Formula  Case  Method  Remark  Result
elementary step CH₃CH(CH₃)OH* → CH₃CH(CH₃)O* + H* on Br-covered Mo(110) with 5.3 preadsorbed Br atoms per nm²  1.12 nm² cell  harmonic transition-state theory on optB88-vdW//rev-vdW-DF2  the same calculation in rev-vdW-DF2 missed its lab check on clean surfaces' barriers; the layer rearranges into a higher form than its reference, and a lower one may exist; may be too fast, as any rise to the separated fragments isn't counted  log10 of the rate constant of the forward reaction in s⁻¹ at 200 °C 9.6; log10 of the rate constant of the forward reaction in s⁻¹ at 300 °C 10.3; log10 of the rate constant of the forward reaction in s⁻¹ at 400 °C 10.8
the reaction AlH(Me-amd)* → Al(Me-amd)* + H* on Ni(111)  Me-amd: N,N'-dimethylacetamidinate  harmonic transition-state theory on optB88-vdW//rev-vdW-DF2  the same calculation in rev-vdW-DF2 missed its lab check on barriers; no saddle, as the path falls straight to the products  log10 of the rate constant of the forward reaction in s⁻¹ at 200 °C 12.0; log10 of the rate constant of the forward reaction in s⁻¹ at 300 °C 12.4; log10 of the rate constant of the forward reaction in s⁻¹ at 400 °C 12.7; log10 of the backward rate constant in site⁻¹ s⁻¹ at 300 °C and unit coverages 3.9
reaction Al(N(CH3)2)3* → Al(N(CH3)2)2* + N(CH3)2* on Al/Ni-terminated NiAl(110) precovered with 3.0 (EtCp) per nm²  1.64 nm² cell  harmonic transition-state theory on optB88-vdW//rev-vdW-DF2  the same calculation in rev-vdW-DF2 missed its lab check on clean surfaces' barriers; it may split as it lands; the layer rearranges into a higher form than its reference, and a lower one may exist; may be too fast, as any rise to the separated fragments isn't counted  log10 of the rate constant of the forward reaction in s⁻¹ at 200 °C -15.1; log10 of the rate constant of the forward reaction in s⁻¹ at 300 °C -10.8; log10 of the rate constant of the forward reaction in s⁻¹ at 400 °C -7.9
dissociation of adsorbed Al(CH₃CH(CH₂)CH₃)(ethylcyclopentadienyl) into adsorbed Al(CH₃CH(CH₂)CH₃) and adsorbed ethylcyclopentadienyl on the Al/Ru-terminated (110) surface of RuAl  -  harmonic transition-state theory on RPBE//rev-vdW-DF2  an adsorbate's ring lies on the surface, and has nearly left its metal  log10 of the rate constant of the forward reaction in s⁻¹ at 200 °C 12.6; log10 of the rate constant of the forward reaction in s⁻¹ at 300 °C 12.7; log10 of the rate constant of the forward reaction in s⁻¹ at 400 °C 12.7
reaction Rh(acac)(cod)* → Rh(acac)* + cod* on Rh(211) precovered with 7.9 O per nm²  1.78 nm² cell, acac: acetylacetonate, cod: 1,5-cyclooctadiene  harmonic transition-state theory on optB88-vdW//rev-vdW-DF2  the same calculation in rev-vdW-DF2 missed its lab check on clean surfaces' barriers; the surface itself rearranges; DFT didn't follow the whole path; may be too fast, as any rise to the separated fragments isn't counted  log10 of the rate constant of the forward reaction in s⁻¹ at 200 °C 0.6; log10 of the rate constant of the forward reaction in s⁻¹ at 300 °C 3.0; log10 of the rate constant of the forward reaction in s⁻¹ at 400 °C 4.6
reaction Al(CH3CH(CH2)CH3)(Me-amd)* → Al(CH3CH(CH2)CH3)* + Me-amd* on Al/Cu-terminated θ-CuAl2(101)  Me-amd: N,N'-dimethylacetamidinate  harmonic transition-state theory on RPBE//rev-vdW-DF2  DFT didn't follow the whole path  log10 of the rate constant of the forward reaction in s⁻¹ at 200 °C 3.7; log10 of the rate constant of the forward reaction in s⁻¹ at 300 °C 5.1; log10 of the rate constant of the forward reaction in s⁻¹ at 400 °C 6.1; log10 of the backward rate constant in site⁻¹ s⁻¹ at 300 °C and unit coverages 6.2
the reaction Ir(C2H4)2(Cp)* + H* → Ir(C2H4)2* + CpH* on Si-terminated IrSi(011) (axes b < a < c)  -  harmonic transition-state theory on optB88-vdW//rev-vdW-DF2  the same calculation in rev-vdW-DF2 missed its lab check on barriers; the path may rise further; the barrier may be far too high, as the path may not begin at the reactant's lowest pose; only an estimate, as no saddle converged  log10 of the forward rate coefficient in s⁻¹ per surface site at 200 °C, for unit coverages of the reactants -0.7; log10 of the forward rate coefficient in s⁻¹ per surface site at 300 °C, for unit coverages of the reactants 2.1; log10 of the forward rate coefficient in s⁻¹ per surface site at 400 °C, for unit coverages of the reactants 4.0; log10 of the backward rate constant in site⁻¹ s⁻¹ at 300 °C and unit coverages -12.8
reaction Pt(MeCp)* → Pt(cyclo[C(CH2)CHCHCHCH])* + H* on Pt(111)  -  harmonic transition-state theory on rev-vdW-DF2  this method missed its lab check on barriers; the barrier may be too low, as DFT didn't follow the whole path  log10 of the rate constant of the forward reaction in s⁻¹ at 200 °C 5.3; log10 of the rate constant of the forward reaction in s⁻¹ at 300 °C 6.5; log10 of the rate constant of the forward reaction in s⁻¹ at 400 °C 7.4
CH₃CH₂I* → CH₂CH₂I* + H* step on the (0001) facet of Ru precovered with 1.3 COD per nm²  1.59 nm² cell, cod: 1,5-cyclooctadiene  harmonic transition-state theory on RPBE//rev-vdW-DF2  the saddle is mainly another motion than the bond's breaking; may be too fast, as any rise to the separated fragments isn't counted; a reactant or product has no intact minimum; further bonds break past the saddle  log10 of the rate constant of the forward reaction in s⁻¹ at 200 °C 12.1; log10 of the rate constant of the forward reaction in s⁻¹ at 300 °C 12.3; log10 of the rate constant of the forward reaction in s⁻¹ at 400 °C 12.4
the reaction AlHI2* → AlHI* + I* on Al-terminated Ni2Al3(10-11)  -  harmonic transition-state theory on rev-vdW-DF2  this method missed its lab check on barriers  log10 of the rate constant of the forward reaction in s⁻¹ at 200 °C 9.3; log10 of the rate constant of the forward reaction in s⁻¹ at 300 °C 9.8; log10 of the rate constant of the forward reaction in s⁻¹ at 400 °C 10.2; log10 of the backward rate constant in site⁻¹ s⁻¹ at 300 °C and unit coverages 8.6; log10 of the reaction probability per incident gas molecule at 300 °C 0.0
Hf(N(CH₃)₂)2(Cp)* → Hf(N(CH₃)₂)(Cp)* + N(CH₃)₂* on the Hf/N-terminated HfN(100) surface  -  harmonic transition-state theory on rev-vdW-DF2  this method missed its lab check on barriers  log10 of the rate constant of the forward reaction in s⁻¹ at 200 °C 4.3; log10 of the rate constant of the forward reaction in s⁻¹ at 300 °C 6.0; log10 of the rate constant of the forward reaction in s⁻¹ at 400 °C 7.1; log10 of the backward rate constant in site⁻¹ s⁻¹ at 300 °C and unit coverages 3.8
scission of surface-bound SiICH₂CHCH₂ into surface-bound CH₂CHCH₂ and SiI on the Co/Si termination of CoSi₂(110)  -  harmonic transition-state theory on rev-vdW-DF2  this method missed its lab check on barriers; the surface itself rearranges  log10 of the rate constant of the forward reaction in s⁻¹ at 200 °C 3.2; log10 of the rate constant of the forward reaction in s⁻¹ at 300 °C 4.9; log10 of the rate constant of the forward reaction in s⁻¹ at 400 °C 6.2
the reaction CH3CH2I* → C2H5* + I* on Ir(111) precovered with 2.9 PF3 per nm²  1.03 nm² cell  harmonic transition-state theory on rev-vdW-DF2  this method missed its lab check on clean surfaces' barriers  log10 of the rate constant of the forward reaction in s⁻¹ at 200 °C 6.1; log10 of the rate constant of the forward reaction in s⁻¹ at 300 °C 7.3; log10 of the rate constant of the forward reaction in s⁻¹ at 400 °C 8.1; log10 of the backward rate constant in site⁻¹ s⁻¹ at 300 °C and unit coverages -2.8
the reaction CH3Cl* → CH3* + Cl* on Al-terminated D023-ZrAl3(110)  -  harmonic transition-state theory on rev-vdW-DF2  this method missed its lab check on barriers  log10 of the rate constant of the forward reaction in s⁻¹ at 200 °C 9.6; log10 of the rate constant of the forward reaction in s⁻¹ at 300 °C 10.2; log10 of the rate constant of the forward reaction in s⁻¹ at 400 °C 10.7; log10 of the backward rate constant in site⁻¹ s⁻¹ at 300 °C and unit coverages -7.4; log10 of the reaction probability per incident gas molecule at 300 °C -1.3
Langmuir–Hinshelwood reaction between Si₃H₈* and I* giving SiH₃SiH₂SiH₂* and HI* on Si-terminated HfSi(210) (axis convention b < c < a)  -  harmonic transition-state theory on r2SCAN+rVV10//rev-vdW-DF2  the same calculation in rev-vdW-DF2 missed its lab check on barriers; an adsorbate has partly split  log10 of the forward rate coefficient in s⁻¹ per surface site at 200 °C, for unit coverages of the reactants 0.4; log10 of the forward rate coefficient in s⁻¹ per surface site at 300 °C, for unit coverages of the reactants 2.6; log10 of the forward rate coefficient in s⁻¹ per surface site at 400 °C, for unit coverages of the reactants 4.2; log10 of the backward rate constant in site⁻¹ s⁻¹ at 300 °C and unit coverages 12.1
the reaction SiH4* + I* → SiH3* + HI* on Si-terminated NbSi2(10-12) precovered with 5.2 I per nm²  1.53 nm² cell  harmonic transition-state theory on r2SCAN+rVV10//rev-vdW-DF2  the same calculation in rev-vdW-DF2 missed its lab check on clean surfaces' barriers; the layer rearranges into a higher form than its reference, and a lower one may exist; the barrier may be too high, as the path starts above the reactants' lowest state  log10 of the forward rate coefficient in s⁻¹ per surface site at 200 °C, for unit coverages of the reactants -13.1; log10 of the forward rate coefficient in s⁻¹ per surface site at 300 °C, for unit coverages of the reactants -8.6; log10 of the forward rate coefficient in s⁻¹ per surface site at 400 °C, for unit coverages of the reactants -5.4
the reaction SiH3Cl* → SiH2Cl* + H* on Si-terminated tetragonal MoSi2(112) precovered with 8.1 Cl per nm²  1.24 nm² cell  harmonic transition-state theory on RPBE//rev-vdW-DF2  the surface itself rearranges; the layer has a lower arrangement that the search missed; the layer rearranges into a higher form than its reference, and a lower one may exist; may include a further rebuilding of the surface; the reactant is unbound in this method, so this means little  log10 of the rate constant of the forward reaction in s⁻¹ at 200 °C -12.1; log10 of the rate constant of the forward reaction in s⁻¹ at 300 °C -7.8; log10 of the rate constant of the forward reaction in s⁻¹ at 400 °C -4.8
dissociation of adsorbed SiF₃CH₃ into SiF₂CH₃* and F* on Si-terminated Mo₅Si₃(110)  -  harmonic transition-state theory on RPBE//rev-vdW-DF2  the reactant is unbound in this method, so this means little  log10 of the rate constant of the forward reaction in s⁻¹ at 200 °C -1.5; log10 of the rate constant of the forward reaction in s⁻¹ at 300 °C 0.8; log10 of the rate constant of the forward reaction in s⁻¹ at 400 °C 2.4
Si₂H₆* → 2 SiH₃* reaction on silicon-terminated Mo₃Si(110) carrying a 3.7 nm⁻² N(CH₃)₂ precoverage  1.35 nm² cell  harmonic transition-state theory on rev-vdW-DF2  this method missed its lab check on clean surfaces' barriers; the layer rearranges into a higher form than its reference, and a lower one may exist; an adsorbate has partly split; an adsorbed state may be short-lived; the search may have missed a lower arrangement of the layer  log10 of the rate constant of the forward reaction in s⁻¹ at 200 °C 10.1; log10 of the rate constant of the forward reaction in s⁻¹ at 300 °C 10.6; log10 of the rate constant of the forward reaction in s⁻¹ at 400 °C 10.9
reaction AlI* → Al* + I* on Al/Cu-terminated η2-CuAl(001) (axes b < c < a)  -  harmonic transition-state theory on optB88-vdW//rev-vdW-DF2  the same calculation in rev-vdW-DF2 missed its lab check on barriers  log10 of the rate constant of the forward reaction in s⁻¹ at 200 °C 10.7; log10 of the rate constant of the forward reaction in s⁻¹ at 300 °C 11.0; log10 of the rate constant of the forward reaction in s⁻¹ at 400 °C 11.2; log10 of the backward rate constant in site⁻¹ s⁻¹ at 300 °C and unit coverages 9.5; log10 of the reaction probability per incident gas molecule at 300 °C 0.0
surface reaction SiH₂Cl₂* → SiHCl₂* + H* over PtSi(011), Si-terminated, axes b < a < c, with a preadsorbed Cl density of 6.3 per nm²  1.58 nm² cell  harmonic transition-state theory on r2SCAN+rVV10//rev-vdW-DF2  the same calculation in rev-vdW-DF2 missed its lab check on clean surfaces' barriers; the surface itself rearranges  log10 of the rate constant of the forward reaction in s⁻¹ at 200 °C 1.3; log10 of the rate constant of the forward reaction in s⁻¹ at 300 °C 3.1; log10 of the rate constant of the forward reaction in s⁻¹ at 400 °C 4.3; log10 of the backward rate constant in site⁻¹ s⁻¹ at 300 °C and unit coverages 4.6; log10(reaction probability per collision from the gas) at 300 °C, site blocking by the layer ignored -10.6
reaction Ta((CH3)3CN)(N(CH3)2)2(NH)* + H* → Ta((CH3)3CN)(N(CH3)2)(NH)* + HN(CH3)2* on N-terminated ε-TaN(10-11)  -  harmonic transition-state theory on optB88-vdW//rev-vdW-DF2  the same calculation in rev-vdW-DF2 missed its lab check on barriers  log10 of the forward rate coefficient in s⁻¹ per surface site at 200 °C, for unit coverages of the reactants -9.4; log10 of the forward rate coefficient in s⁻¹ per surface site at 300 °C, for unit coverages of the reactants -5.5; log10 of the forward rate coefficient in s⁻¹ per surface site at 400 °C, for unit coverages of the reactants -2.8; log10 of the backward rate constant in site⁻¹ s⁻¹ at 300 °C and unit coverages -9.2
the reaction Ni(acac)2* → Ni(CH3C(O)CHC(CH2)O)(acac)* + H* on Ni/Si-terminated NiSi(111) precovered with 3.9 I per nm²  1.54 nm² cell, acac: acetylacetonate  harmonic transition-state theory on optB88-vdW//rev-vdW-DF2  the same calculation in rev-vdW-DF2 missed its lab check on clean surfaces' barriers; may be too fast, as any rise to the separated fragments isn't counted  log10 of the rate constant of the forward reaction in s⁻¹ at 200 °C -1.6; log10 of the rate constant of the forward reaction in s⁻¹ at 300 °C 1.1; log10 of the rate constant of the forward reaction in s⁻¹ at 400 °C 3.0; log10(reaction probability per collision from the gas) at 300 °C, site blocking by the layer ignored -1.2
Si₃H₈(ads) → SiH₃SiH₂SiH₂(ads) + H(ads) over F-precovered (12.3 per nm²) Ru/Si-terminated RuSi(110) of the CsCl type  0.97 nm² cell  harmonic transition-state theory on RPBE//rev-vdW-DF2  the surface itself rearranges; the layer rearranges into a lower form than its reference; an adsorbed state may be short-lived; it may split as it lands; the layer has a lower arrangement that the search missed; counts from the reactant's rearranged layer; may include a further rebuilding of the surface; the reactant is unbound in this method, so this means little  log10 of the rate constant of the forward reaction in s⁻¹ at 200 °C 0.3; log10 of the rate constant of the forward reaction in s⁻¹ at 300 °C 2.2; log10 of the rate constant of the forward reaction in s⁻¹ at 400 °C 3.5